First-principles data

Calculations on Fe2KF6 (space group Imma, orthorhombic) with r2SCAN+U yield a ΔHf of -2.71 eV atom⁻¹.

With r2SCAN+rVV10, we obtain for AlTl3F6 (space group R-3, rhombohedral) a volumetric mass density of 7.48 g/cm^3, an energy relative to competing phases of -15 meV per atom and an atomisation energy per atom of 4.36 eV atom⁻¹.

With r2SCAN+rVV10, we obtain for La2OC2N4 (space group Pm, monoclinic) a volume of 14.5 Å³/atom.

With AFQMC on cohesion (against r2SCAN), we obtain for BN (space group F-43m) a change in cohesive energy on going from DFT to auxiliary-field QMC of -0.02 eV atom⁻¹.

Calculations on L12 Pd3Sn (space group Pm-3m) with PBE yield a volumetric mass density of 11.04 g/cm^3, an energy relative to competing phases of -50 meV per atom, an atomisation energy per atom of 4.08 eV atom⁻¹ and a N(EF) of 0.23 per eV per atom.

Calculations on CoP2O7 (space group P21, monoclinic) (element: Li) with r2SCAN+U yield a calculated Eg after Li filling of 1.60 eV.

With r²SCAN, we obtain for FeGe2As (space group I212121, orthorhombic) a ΔHf of 0.23 eV atom⁻¹.

Calculations on ScSmRb2Te4 (space group R-3m, rhombohedral) with PBEsol yield a ΔHf of -1.29 eV atom⁻¹.

With PBEsol, we obtain for Al2Ni4Mg9O16 (space group P4/mmm, tetragonal) a volumetric mass density of 4.43 g/cm^3.

Calculations on KLi4Br5 (space group P21) with a learned potential, harmonic, on a structure that the potential relaxed and DFT didn't yield a MLIP-predicted lowest ω_opt(Γ) (< 0 if imaginary) of 26 cm⁻¹, a maximum phonon frequency at Γ from a machine-learned interatomic potential (no NAC) of 377 cm⁻¹, a lowest vibrational wavenumber among modes that double the unit cell (machine-learned force field, negative when imaginary) of -9 cm⁻¹ and a phonon ω_max (MLIP) of 390 cm⁻¹.

Calculations on PdLi7 (space group Fm-3m, cubic) with r²SCAN yield a calculated VBM–CBM gap of 0.00 eV.

Calculations on ZnNb2 (space group I4/mmm, tetragonal) with r²SCAN yield a ΔHf of 0.02 eV atom⁻¹.